Computed values

F in place of one Si atom 2.5 Å below the Ni/Si-terminated NiSi(111) surface, axes b < a < c by BEEF-vdW on rescaled rev-vdW-DF2 geometries (remark: the same calculation in rev-vdW-DF2 missed its lab check on pure metals) => substitution energy (F taken from gaseous HF minus ½ H2, Si returned to solid Si) 2.71 eV, segregation energy (from the like site 4.9 Å deep, negative if this site is favored) 0.10 eV